First-principles data

r²SCAN-D4//ωB97X-D3(BJ) predicts that the gas-phase dissociation Zr(OMe)3(SMe) → Zr(OMe)3 + SMe (remark: not checked against measurements) has a bond strength (BDE, 0 K) of 3.54 eV.
B2GP-PLYP-D3(BJ)//ωB97X-D3(BJ) predicts that the gas-phase dissociation NbEtCl4 → NbEtCl3 + Cl (remark: not checked against measurements) has a bond strength (BDE, 0 K) of 3.29 eV.
ωB97M-V//ωB97X-D3(BJ) predicts that the gas-phase dissociation Rh(allyl)(CO)3 → Rh(allyl)(CO)2 + CO (remark: not checked against measurements) has a bond strength (BDE, 0 K) of 0.31 eV.
ωB97M-V//ωB97X-D3(BJ) predicts that gas-phase SnF3Br fragmenting into SnF3 and atomic bromine (remark: not checked against measurements) has a bond strength (BDE, 0 K) of 2.96 eV.
B2GP-PLYP-D3(BJ)//ωB97X-D3(BJ) predicts that the gas-phase dissociation NEt2 → CH3CH2NCH2 + CH3 (parent molecule: diethylaminyl radical) (remark: not checked against measurements) has a bond strength (BDE, 0 K) of 0.93 eV.
B2GP-PLYP-D3(BJ)//ωB97X-D3(BJ) gives the gas-phase dissociation InF3(PMe3) → InF2(PMe3) + F (remark: not checked against measurements) a bond strength (BDE, 0 K) of 4.83 eV.
ωB97M-V//ωB97X-D3(BJ) gives gas-phase MoHCl fragmenting into MoCl and atomic hydrogen (remark: not checked against measurements) a bond strength (BDE, 0 K) of 2.47 eV.
CCSD(T)//ωB97X-D3(BJ) gives the gas-phase dissociation CF3COMe → CF3CO + CH3 (parent molecule: 1,1,1-trifluoroacetone) (remark: not checked against measurements) a bond strength (BDE, 0 K) of 3.79 eV.
PBE0-D3(BJ)//ωB97X-D3(BJ) predicts that gas-phase AsOI2 fragmenting into AsOI and atomic iodine (remark: not checked against measurements) has a bond strength (BDE, 0 K) of 0.65 eV.
ωB97M-V//ωB97X-D3(BJ) predicts that the gas-phase dissociation MoO2Cl(NEtMe) → MoO2(NEtMe) + Cl (remark: not checked against measurements) has a bond strength (BDE, 0 K) of 4.24 eV.
ωB97M-V//ωB97X-D3(BJ) predicts that gas-phase Hf(SiCl3)Cl3 fragmenting into Hf(SiCl3)Cl2 and atomic chlorine (remark: not checked against measurements) has a bond strength (BDE, 0 K) of 5.44 eV.
B2GP-PLYP-D3(BJ)//ωB97X-D3(BJ) predicts that the gas-phase dissociation SOBr → SBr + O (remark: not checked against measurements) has a bond strength (BDE, 0 K) of 4.58 eV.
r²SCAN-D4//ωB97X-D3(BJ) gives the gas-phase dissociation AlMe2(CF3) → AlMe(CF3) + CH3 (remark: not checked against measurements) a bond strength (BDE, 0 K) of 3.29 eV.
ωB97M-V//ωB97X-D3(BJ) predicts that the gas-phase atomization of AuI to Au + I (remark: not checked against measurements; includes a large, rough spin-orbit shift) has a bond strength (BDE, 0 K) of 2.24 eV.
B2GP-PLYP-D3(BJ)//ωB97X-D3(BJ) predicts that bond scission in a free In(NH3) molecule yielding In and NH3 (remark: not checked against measurements) has a bond strength (BDE, 0 K) of 0.27 eV.
r²SCAN-D4//ωB97X-D3(BJ) predicts that the gas-phase dissociation Ru(C4H6)(CO)3 → Ru(CO)3 + 1,3-C4H6 (ligand: butadiene) (remark: not checked against measurements) has a bond strength (BDE, 0 K) of 2.75 eV.
B2GP-PLYP-D3(BJ)//ωB97X-D3(BJ) gives the gas-phase dissociation CoH(CO)3 → Co(CO)3 + H (remark: not checked against measurements; the double hybrid and the other functionals disagree; spin-contaminated) a bond strength (BDE, 0 K) of 3.47 eV.
PBE0-D3(BJ)//ωB97X-D3(BJ) predicts that Sb(SH)2(g) dissociating to Sb(SH)(g) and SH(g) (remark: not checked against measurements) has a bond strength (BDE, 0 K) of 2.49 eV.
B2GP-PLYP-D3(BJ)//ωB97X-D3(BJ) gives the gas-phase dissociation MoCpF → MoCp + F (remark: not checked against measurements) a bond strength (BDE, 0 K) of 6.63 eV.
PBE0-D3(BJ)//ωB97X-D3(BJ) gives gas-phase PbF2 fragmenting into PbF and atomic fluorine (remark: not checked against measurements) a bond strength (BDE, 0 K) of 4.33 eV.
PBE0-D3(BJ)//ωB97X-D3(BJ) gives the gas-phase dissociation SbH2(vinyl) → SbH2 + C2H3 (remark: not checked against measurements) a bond strength (BDE, 0 K) of 2.68 eV.
ωB97M-V//ωB97X-D3(BJ) predicts that the gas-phase dissociation HfCp2H2 → HfCp2H + H (remark: not checked against measurements) has a bond strength (BDE, 0 K) of 3.16 eV.
ωB97M-V//ωB97X-D3(BJ) gives the gas-phase dissociation SnH3(NMe2) → SnH2(NMe2) + H (remark: not checked against measurements) a bond strength (BDE, 0 K) of 3.00 eV.
ωB97M-V//ωB97X-D3(BJ) gives the gas-phase dissociation TeH(tBu) → TeH + tBu (remark: not checked against measurements) a bond strength (BDE, 0 K) of 1.95 eV.